HSE06 ΔSCF on r²SCAN geometries predicts that the (V<sub>Ge</sub> + P<sub>Ge</sub>) complex in alpha-quartz germanium oxide (charge -1, atom: P with 4 O at 1.47 to 1.60 Å, part of the defect) (remark: such values missed their lab check, which had only other elements) has a core-level P 2p binding-energy shift (relative to P on Ge's site at charge +1) of -2.88 eV.
r²SCAN ΔSCF gives the (Mg<sub>In</sub> + Be<sub>In</sub>) complex in indium(III) phosphide (charge 0, atom: P with 1 Be at 2.21 Å, 1 P at 2.26 Å and 2 In at 2.62 Å, 2.2 Å from the defect) (remark: such values missed their lab check, which had only other elements; one k-point can split like atoms by about 0.3 eV) a core-level P 2p binding-energy shift (relative to the perfect crystal) of 0.46 eV, an initial-state part of the P 2p shift (relative to the perfect crystal) of 0.39 eV and a final-state (screening) part of the P 2p shift (relative to the perfect crystal) of 0.07 eV.
HSE06 ΔSCF on r²SCAN geometries predicts that Pd<sub>Ga</sub> in gallium(III) phosphide (charge -3, atom: P with 3 Ga at 2.30 Å and 1 Pd at 2.31 Å, 2.3 Å from the defect) (remark: such values missed their lab check, which had only other elements; one k-point can split like atoms by about 0.3 eV) has a core-level P 2p binding-energy shift (relative to the perfect crystal) of -1.40 eV.